Calculated properties

second transition state in the aqueous cleavage of the Si-C bond of Si(OH)3-CH3 (a cluster model of a low-k organosilicate) by acid hydrolysis with H3O⁺, no further explicit waters, etchant at 1 mol/L, direct path with no adduct; at this point: Si-O forms and Si-C breaks | B3LYP-D4/C-PCM | length of the Si–C bond to the leaving group: 2.404 angstrom | imaginary frequency magnitude: 115 cm⁻¹ | d(Si–O) of the forming bond: 2.913 angstrom | ∠(forming bond, bond to LG): 155 °
baddeleyite-type hafnium oxide, W at an interstitial site, overall spin moment 1 μB when the defect charge is -1, 0 μB when it is -2 | HSE06 (remark: such energies were too low in their lab check) | Franck-Condon photoionization energy for electron release from charge -2: 1.41 eV
hydroxylated monoclinic ZrO2(-111), with 2.3 terminal OH, 2.3 bridging OH and 2.3 H2O per nm², reaction O-H* + SiH(NMe2)3 → O-SiH(NMe2)2* + HNMe2 (first ligand exchange), 1.33 nm² cell | ωB97M-V//r²SCAN+rVV10 (remark: not checked against measurements) | adsorption energy of the reactant before it reacts (negative values mean binding): -0.93 eV | reaction energy from separated reactants to separated products: -1.16 eV | energy of reaction from isolated reactants to isolated products, at the best site identified: -1.50 eV | reaction energy ΔE, separated reactants → adsorbed products (before desorption): -1.72 eV | product desorption energy: 0.55 eV
periclase (magnesium oxide), substitutional vanadium on the Mg site, charge +3, atom: O with 1 V at 1.90 Å and 5 Mg at 2.16 to 2.40 Å, 1.9 Å from the defect | r²SCAN ΔSCF (remark: such values missed their lab check) | ΔE_B(O 1s) relative to the perfect crystal: 1.90 eV | O 1s BE shift due to initial-state effects, relative to the perfect lattice: 2.78 eV | final-state term of the O 1s CLS (referenced to the defect-free bulk): -0.88 eV
amorphous In-Zn mixed oxide with a molar In-to-Zn ratio of 5:1, O atom (bonded to 3 In; to 4 In without the defect; 2.94 Å from the defect) at an O vacancy with one H 3.4 Å away (charge -1; as H on metal; the missing O was bonded to 3 In and 1 Zn; the metals nearest to the vacant site are In at 1.7 Å, In at 2.0 Å, In at 2.4 Å, In at 2.5 Å and Zn at 3.7 Å) | r2SCAN (remark: such values missed their lab check; a learned potential made the glass; the structure isn't a minimum in HSE06; it may ionize in a larger cell; metals trap two of the electrons, and in HSE06 such forms are almost never as stable as charge +1) | nuclear quadrupole coupling constant C_Q of ¹⁷O: 3.88 MHz | quadrupolar asymmetry parameter η_Q: 0.26
amorphous Ga-Zn mixed oxide with a molar Ga-to-Zn ratio of 2:1, O atom (neighbours Ga at 1.86 Å (which has 5 O), Ga at 1.87 Å (4 O), Ga at 1.94 Å (4 O)), quenched sample no. 3, free of defects, convolved with a 1 eV broadening function, energies calibrated on the observed peak of ZnO | LAK with a full core hole on r²SCAN geometries (remark: such values missed their lab check; a learned potential made the glass) | O K-edge XANES onset energy at σ = 0.25 Mb: 532.83 eV | absorption-weighted mean photon energy ⟨E⟩ at the O K edge from 528 to 548 eV: 538.92 eV | energy of the 1st of 3 peaks in the oxygen K-edge X-ray absorption spectrum: 535.0 eV | O K-edge photoabsorption peak location (no. 2 of 3): 538.4 eV | energy of the 3rd of 3 absorption maxima at the oxygen K edge: 546.1 eV
substitutional La_Ti in an a-HfO₂/a-SiO₂ stack between TiN(001) electrodes with an O excess of 1.7 nm⁻², interface 1 (with the amorphous HfO₂), 0.6 Å from the electrode's outermost plane, site with 5 N + 1 O neighbours, 8.6×10¹³ per cm² | r2SCAN (remark: one site in one model) | distance from the La atom to its nearest bonded neighbour, N: 2.310 angstrom | Bader charge on La: 1.81 e
layered hexagonal (held flat) AlN with Mg on 37.5% of the cation sites and Mo on 12.5% of the cation sites, stress-free, one quasi-random Al24Mg18Mo6N48 cell | PBEsol (remark: not checked against measurements) | lattice parameter a: 3.420 angstrom | cell parameter c: 4.280 angstrom
α-quartz SiO2 [P3221], Hf on Si's site next to Sn on Si's site, charge +1, spin 1/2, about C1 symmetry, nucleus: Hf with 6 O at 1.89 to 2.76 Å, part of the defect, 2.28 Å from the atom with the most spin | r²SCAN on HSE06 geometries (remark: the isotropic part lacks core polarization) | isotropic component of the ¹⁷⁷Hf hyperfine tensor: -22.5 MHz | axial part (A∥ − A_iso)/2 of the ¹⁷⁷Hf hyperfine tensor: -0.35 MHz
IGZO [P2/m], Zn–N defect pair (Zn_{Ga}–N_{O}), ordered-cation cell, O site, neighbours 1 Ga + 3 In, d_avg = 2.15 Å, M = 1 μB (q = +3), M = 2 μB (q = +2), metastable at q = +2 | HISS (remark: it has rearranged away from the named sites; an unsure charge correction) | generalised configuration coordinate offset ΔQ between the +3 and +2 charge states: 4.23 amu^½ Å | max. atomic displacement, +3/+2: 0.23 angstrom
OH adsorbed on Si-terminated NiSi2(111) precovered with 10.4 O per nm², 1.15 nm² cell | r²SCAN+rVV10//rev-vdW-DF2 (remark: the same calculation in rev-vdW-DF2 missed its lab check on clean surfaces; the surface itself rearranges; the layer rearranges into a lower form than its reference; may include a further rebuilding of the surface) | formation energy referenced to gas-phase H₂O and H₂: -1.44 eV | ΔΔE_ads vs. clean surface (positive = weaker binding): -0.15 eV
oxygen vacancy (V_O) close to the interface between amorphous SiO₂ and amorphous InGaZnO₄, 5.6 Å from interface 1 in a-SiO₂, coordinated by 2 Si | HISS (remark: one site in one model; one charge is only metastable; a lower state of another sort isn't counted; not converged with the cell's size; the same calculation in HSE06 missed its lab check) | (+2/+1) charge transition level above the VBM of amorphous InGaZnO₄: 3.97 eV